* Mn2Hg2STe3 in R3m: SevenNet-l3i5 (machine-learned potential) (remark: not the ground state; without LO-TO splitting) highest Γ-point phonon frequency 293 cm⁻¹